Simulation summary

According to PBEsol, α-sodium cobalt oxide (under uniaxial strain of -3% in the [0001] direction) has a volume of 9.1 Å^3/atom.